Within r2SCAN, Hf₆NiGa₂ [P-62m] is found to have a worst-axis ρ_0λ of 36.0 ×10⁻¹⁶ Ω m².